Simulation summary

HSE gives BeCu2GeTe3Se (P1) an enthalpy of mixing ΔH_mix from the I-4 end members BeCu2GeTe4 and BeCu2GeSe4 of 12.06 meV atom⁻¹.

PBEsol0 predicts that Cu2BeGeTe2Se2 (C2) has an enthalpy of mixing ΔH_mix from the I-4 end members BeCu2GeTe4 and BeCu2GeSe4 of 24.64 meV atom⁻¹.